rock-salt ZrN in Fm-3m, interstitial O, in the lowest form on its migration path by RPBE (remark: not checked against measurements) → triply degenerate eigenvalue of the elastic dipole tensor (> 0 for dilatation of the crystal) 17.4 eV
W in Im-3m, Hf on W's site by r2SCAN (remark: the same calculation in PBEsol missed its lab check) → triply degenerate eigenvalue of the elastic dipole tensor (> 0 for dilatation of the crystal) 7.1 eV
zinc-blende SiGe, sulfur dopant on a silicon site, an ordered alloy, in its lowest form at each charge by r2SCAN (remark: not checked against measurements) → isotropic elastic dipole in charge state 0 (positive for lattice expansion) 2.5 eV
rhodium metal (Rh) in Fm-3m, substitutional indium atom by r2SCAN (remark: the same calculation in PBEsol missed its lab check) → triply degenerate eigenvalue of the elastic dipole tensor (> 0 for dilatation of the crystal) 9.5 eV
zinc-blende InP in F-43m, vacancy of P, in its lowest form at each charge by HSE06 → elastic dipole P at charge +3, Fermi level at the valence band maximum, with Pij = P δij (positive for expansion of the host) 12.6 eV
diamond cubic silicon, rhodium interstitial, in its lowest form at each charge by HSE06 → elastic dipole P at charge +1, Fermi level at the valence band maximum, with Pij = P δij (positive for expansion of the host) 3.1 eV
B2 NiAl in Pm-3m, Zn on Ni's site by PBEsol (remark: not checked against measurements) → triply degenerate eigenvalue of the elastic dipole tensor (> 0 for dilatation of the crystal) 5.1 eV
body-centered cubic niobium metal, substitutional gallium atom by r2SCAN (remark: the same calculation in PBEsol missed its lab check) → triply degenerate eigenvalue of the elastic dipole tensor (> 0 for dilatation of the crystal) -3.6 eV